Simulation summary

At the HSE06 on r²SCAN+rVV10 geometries level, Gd-doped antipolar orthorhombic Pbca ZrO2 with 12.5% Gd on the cation sites and 3.12% charge-compensating O vacancies on the O sites (epitaxial constraint: polar phase (111), biaxial strain -2%, orientation of lowest energy for this phase, 1 SQS, Zr28Gd4O62) (remark: not checked against measurements; 4f levels left out) shows a calculated electronic band gap (counting any defect levels) of 5.32 eV. According to HSE06 on r²SCAN+rVV10 geometries, Lu-doped polar orthorhombic Hf0.5Zr0.5O2 (Pca2₁) with Lu on 6.25% of cation sites and charge-compensating vacancies on 1.56% of O sites (biaxially strained (-2%) (001) film, single Hf15Zr15Lu2O63 SQS, coherent polarization reversal by exchange of the polar and nonpolar spacer layers) has a calculated electronic band gap (at the transition state) of 5.22 eV. According to rev-vdW-DF2 with spin-orbit coupling, the 2D heterojunction of monolayer ZrSe2 and polar α-In2Se3-structured monolayer Ga2Se3 (1×1/1×1 interface, polar sheet strained to commensurability, its P toward ZrSe2, contact on its CN = 4 side) (remark: not checked against measurements; rough, as the gap is nearly or fully closed; a negative gap means that bands overlap) has a calculated electronic band gap of -0.01 eV. At the DFT (PBEsol) level, tetragonal (P42/nmc) HfO2 with Lu on 6.25% of the cation sites and compensating vacancies on 1.56% of the O sites (clamped to the polar phase's (111) plane at 0% biaxial strain, in its own lowest orientation, one quasi-random Hf30Lu2O63 cell) (remark: not checked against measurements; the tetragonal cell is distorted, and is tetragonal only on average) shows a calculated electronic band gap (counting any defect levels) of 4.36 eV. At the HSE06 on r²SCAN+rVV10 geometries level, lithium and scandium co-doped zinc blende ZnO, 8.33 at.% Li and 8.33 at.% Sc on the cation sublattice (zero external stress, random alloy modelled by one Zn40Li4Sc4O48 SQS) (remark: this method missed its lab check) shows a calculated electronic band gap (counting any defect levels) of 2.71 eV. At the DFT (PBEsol) level, zincblende Zn0.67Mg0.33O with 4.17% Ga and 2.08% charge-compensating vacancies on the cation sublattice (zero external stress, random alloy modelled by one Zn29Mg16Ga2O48 SQS) (remark: the same calculation in HSE06 missed its lab check) shows a calculated electronic band gap (counting any defect levels) of 1.05 eV. At the DFT (PBEsol) level, Nd-doped, O-deficient tetragonal HfO2 (P42/nmc) with Nd on 6.25% of cation sites and compensating vacancies on 1.56% of O sites (epitaxial constraint: polar phase (001), biaxial strain -2%, orientation of lowest energy for this phase, 1 SQS, Hf30Nd2O63) (remark: not checked against measurements; the tetragonal cell is distorted, and is tetragonal only on average; 4f levels left out) shows a calculated electronic band gap (counting any defect levels) of 4.32 eV. According to HSE06 on r²SCAN+rVV10 geometries, Y-doped polar orthorhombic HfO2 (Pca2₁) with Y on 6.25% of cation sites and charge-compensating vacancies on 1.56% of O sites ((111) film, -1% biaxial strain, Hf30Y2O63 SQS cell, homogeneous polarization switching via Pbcm with O crossing the cation planes) has a calculated electronic band gap (at the transition state) of 4.84 eV. At the HSE06 on r²SCAN+rVV10 geometries level, Sc,P-codoped polar orthorhombic Hf0.5Zr0.5O2 (Pca2₁) with 3.12% Sc and 3.12% P on the cation sites (no applied stress, one quasirandom Hf15Zr15ScPO64 supercell, single-domain homogeneous reversal, Pbcm-mediated, O crossing from one side of the cation planes to the other) shows a calculated electronic band gap (at the transition state) of 5.28 eV. According to HSE06 on r²SCAN+rVV10 geometries, layered hexagonal (held flat) ZnO with Li on 4.17% of the cation sites and B on 4.17% of the cation sites (stress-free, one quasi-random Zn44Li2B2O48 cell) (remark: this method missed its lab check) has a calculated electronic band gap (counting any defect levels) of 2.71 eV. At the HSE06 on r²SCAN+rVV10 geometries level, Hf0.5Zr0.5O2 with the monoclinic P21/c structure, Pr acceptors on 18.8% of the cation sublattice, O-site vacancies (4.69%) providing charge compensation (zero external stress, random alloy modelled by one Hf13Zr13Pr6O61 SQS) (remark: not checked against measurements; the monoclinic phase is strongly distorted; 4f levels left out) shows a calculated electronic band gap (counting any defect levels) of 5.19 eV. At the DFT-LDA level, Hf,C-codoped wurtzite Al0.67Sc0.33N with 8.33% of the cation sites occupied by Hf and 8.33% of the anion sites by C (zero external stress, random alloy modelled by one Al28Sc16Hf4C4N44 SQS) (remark: the same calculation in HSE06 missed its lab check) shows a calculated electronic band gap (counting any defect levels) of 1.86 eV. At the r²SCAN+rVV10 level, a parallel bilayer of MgCl2 on GaS in AbbA BcA stacking (sites lettered from the bottom, anions in capitals, strained to a common lattice) (remark: not checked against measurements) shows a calculated electronic band gap of 2.72 eV. According to HSE06 on r²SCAN+rVV10 geometries, In-doped polar orthorhombic HfO2 (Pca2₁) with In on 6.25% of cation sites and charge-compensating vacancies on 1.56% of O sites (ε = 0% (biaxial), (111) film, Hf30In2O63 SQS supercell, uniform P reversal along the tetragonal-mediated path) has a calculated electronic band gap (at the transition state) of 5.19 eV. At the r²SCAN+rVV10 level, Ca,Mo-codoped polar orthorhombic ZrO2 (Pca2₁) with 6.25% Ca and 6.25% Mo on the cation sites (zero external stress, random alloy modelled by one Zr28Ca2Mo2O64 SQS) (remark: not checked against measurements) shows a calculated electronic band gap (counting any defect levels) of 2.26 eV. At the DFT (PBEsol) level, BeO, layered hexagonal, buckling suppressed by constraint, Mg dopant on 4.17% of cation sites (zero external stress, random alloy modelled by one Be46Mg2O48 SQS) (remark: the same calculation in HSE06 missed its lab check) shows a calculated electronic band gap (counting any defect levels) of 5.76 eV. At the HSE06 hybrid DFT level, Sc-doped polar orthorhombic Hf0.25Zr0.75O2 (Pca2₁) with Sc on 12.5% of cation sites and charge-compensating vacancies on 3.12% of O sites (zero external stress, random alloy modelled by one Zr21Hf7Sc4O62 SQS) (remark: not checked against measurements; the polar phase is strongly distorted) shows a calculated electronic band gap (counting any defect levels) of 5.27 eV. According to HSE06 on r²SCAN+rVV10 geometries, wurtzite-type AlN with yttrium substituted on 33.3% of the cation sites ((0001) film, -2% biaxial strain, Al32Y16N48 SQS cell, homogeneous polarization switching via the h-BN-like structure) has a calculated electronic band gap (at the transition state) of 3.16 eV. According to HSE06 on r²SCAN+rVV10 geometries, the P21/c monoclinic phase of HfO2 with Mg dopants on 3.12% of cation sites and W co-dopants on 3.12% (zero external stress, random alloy modelled by one Hf30MgWO64 SQS) (remark: not checked against measurements) has a calculated electronic band gap (counting any defect levels) of 3.66 eV. At the HSE06 on r²SCAN+rVV10 geometries level, antipolar orthorhombic (Pbca) Hf0.5Zr0.5O2 with Ho on 18.8% of the cation sites and compensating vacancies on 4.69% of the O sites (stress-free, one quasi-random Hf13Zr13Ho6O61 cell) (remark: not checked against measurements; the antipolar phase is strongly distorted; a more distorted form of the stress-free antipolar phase is lower; 4f levels left out) shows a calculated electronic band gap (counting any defect levels) of 5.37 eV. At the DFT-LDA level, PtS2 under PtSSe (S-Pt-Se from the bottom), AbC BaC-stacked bilayer (stacking written from the bottom layer up, anion sites capitalized, lattice mismatch fully accommodated by strain) (remark: not checked against measurements) shows a calculated electronic band gap of 0.69 eV. According to r2SCAN meta-GGA, layered hexagonal Zn0.67Mg0.33O with Sc donors on 12.5% of the cation sublattice and compensating metal-site vacancies on 6.25% of it, flat layers imposed (zero external stress, random alloy modelled by one Zn23Mg16Sc6O48 SQS) (remark: the same calculation in HSE06 missed its lab check) has a calculated electronic band gap (counting any defect levels) of 1.89 eV. According to DFT-LDA, a 6-layer MoS2 stack with AbA CaC AbA BcB CaC AbA stacking (sites labeled bottom to top, uppercase for anions and lowercase for cations) (remark: not checked against measurements) has a calculated electronic band gap of 0.67 eV. At the r2SCAN meta-GGA level, a monolayer of NbOI2-structured NbOClI with its Cl above and its I below (structure relaxed starting from a polar configuration) (remark: not checked against measurements) shows a calculated electronic band gap of 1.07 eV. According to DFT (PBEsol), Pbcn-phase HfO2 with Be substituting 3.12% of the cations, compensated by O vacancies at 1.56% of O sites (epitaxial constraint: polar phase (111), biaxial strain +2%, orientation of lowest energy for this phase, 1 SQS, Hf31BeO63) (remark: not checked against measurements) has a calculated electronic band gap (counting any defect levels) of 4.33 eV. At the HSE06 on r²SCAN+rVV10 geometries level, Er-doped polar orthorhombic Hf0.5Zr0.5O2 (Pca2₁) with Er on 6.25% of cation sites and charge-compensating vacancies on 1.56% of O sites ((111) film, -2% biaxial strain, Hf15Zr15Er2O63 SQS cell, homogeneous polarization switching via Pbcm with O crossing the cation planes) (remark: 4f levels left out) shows a calculated electronic band gap (at the transition state) of 4.80 eV. At the HSE06 on r²SCAN+rVV10 geometries level, monolayer TiOCl2 in the NbOI2 structure (structure relaxed starting from a polar configuration) (remark: not checked against measurements; another form is lower than the polar one) shows a calculated electronic band gap of 3.53 eV. At the HSE06 on r²SCAN+rVV10 geometries level, Ba-doped polar orthorhombic Hf0.5Zr0.5O2 (Pca2₁) with Ba on 3.12% of cation sites and charge-compensating vacancies on 1.56% of O sites (epitaxial constraint: polar phase (001), biaxial strain -1%, orientation of lowest energy for this phase, 1 SQS, Zr16Hf15BaO63) (remark: not checked against measurements) shows a calculated electronic band gap (counting any defect levels) of 5.46 eV. According to HSE06 on r²SCAN+rVV10 geometries, a perovskite cell of 8 SrZrO3 units with co-substitution of 1 Zr by Mg and 2 Sr by La (most stable configuration found, fully relaxed cell, P1 symmetry) (remark: not checked against measurements) has a calculated electronic band gap of 5.29 eV. At the HSE06 on r²SCAN+rVV10 geometries level, ZnO, layered hexagonal, buckling suppressed by constraint, cation-site dopants Li (16.7%) and In (16.7%) (zero external stress, random alloy modelled by one Zn32Li8In8O48 SQS) (remark: this method missed its lab check) shows a calculated electronic band gap (counting any defect levels) of 1.72 eV. According to DD-PBE0 on r²SCAN+rVV10 geometries, perovskite-type SrHfO3 co-doped on the Hf sublattice with 1 Zn and 2 Ta per 8 formula units (most stable configuration found, cell and ions fully relaxed, P-1 symmetry) (remark: not checked against measurements) has a calculated electronic band gap of 4.87 eV. According to HSE06 on r²SCAN+rVV10 geometries, layered hexagonal (held flat) GaN with Be on 4.17% of the cation sites and Si on 4.17% of the cation sites (stress-free, one quasi-random Ga44Be2Si2N48 cell) (remark: this method missed its lab check) has a calculated electronic band gap (counting any defect levels) of 2.83 eV.